1. Ag1 Mo3 (Pm3̄m, No. 221): vdW-DF2 lowest zone-centre optic mode frequency (negative when imaginary) 121.2 cm-1
2. LaRhSi3 (I4mm): r2SCAN ρ × λ parallel to the c axis 18.28 10⁻¹⁶ Ω m²